Computed values

Compound; Symmetry; Functional; Remark; Energy of mixing from Sr2Ag2PAs and Ba2Ag2PAs in the P-6m2 structure [meV/atom]
BaSrAg2PAs; Imm2; DFT-LDA; doubtful: it includes the strain energy of another functional's geometry; 9.163